Computed values

## Al$_{7}$BN$_{8}$ [Cm, no. 8], nickel at the aluminum position, alloy with ordered site occupancy, 4b crystallographic site with 4 adjacent nitrogen atoms, 1.90 Å away on average
r2SCAN meta-GGA results
d$_{min}$(Ni–N), q = -2: 2.00 Å
Ni displacement from the ideal lattice site, charge state -2: 0.30 Å
d$_{min}$(Ni–N), q = -3: 1.96 Å
Ni displacement from the ideal lattice site, charge state -3: 0.60 Å